Computed values

## alpha-Al2O3 (space group R-3c), interstitial Co, charge +2, spin 3/2, about Ci symmetry, nucleus: O with 4 Al at 1.90 to 2.09 Å and 1 Co at 1.98 Å, 1.98 Å from the atom with the most spin, mean of 2 alike
DD-PBE0 on HSE06 geometries results
isotropic ¹⁷O hyperfine coupling a: -13.9 MHz
axial ¹⁷O hyperfine coupling b (A∥ = a + 2b): -3.61 MHz
quadrupole coupling eQVzz/h of ¹⁷O: 1.90 MHz
net spin on the atom (in its Voronoi cell): 0.060 electrons

## m-zirconium oxide, gallium-on-zirconium substitution, charge 0, spin 1/2, about C1 symmetry, nucleus: O with 3 Zr at 2.03 to 2.18 Å, 2.93 Å from the atom with the most spin
DD-PBE0 on HSE06 geometries results
remark: a lower, rearranged state exists
isotropic ¹⁷O hyperfine coupling a: -3.87 MHz
axial ¹⁷O hyperfine coupling b (A∥ = a + 2b): -4.77 MHz
quadrupole coupling eQVzz/h of ¹⁷O: -0.98 MHz
net spin on the atom (in its Voronoi cell): 0.026 electrons

## monoclinic hafnium dioxide, titanium-on-hafnium substitution paired with a nitrogen-on-oxygen substitution, charge +2, spin 1/2, on the O site with 3 Hf at a mean 2.08 Å, about C1 symmetry, nucleus: O with 1 Ti at 1.93 Å and 2 Hf at 2.13 to 2.20 Å, 2.46 Å from the atom with the most spin
r2SCAN on HSE06 geometries results
remark: in a test radical the isotropic part was over 25% off the all-electron value
isotropic ¹⁷O hyperfine coupling a: -15.5 MHz
axial ¹⁷O hyperfine coupling b (A∥ = a + 2b): -10.2 MHz